CsZnAsTe3 in P21/m by r2SCAN+rVV10 -> energy above the convex hull 32 meV/atom, cohesive energy of the solid 2.71 eV/atom, D_calc 5.22 g/cm3, ΔEf with SOC -0.535 eV/atom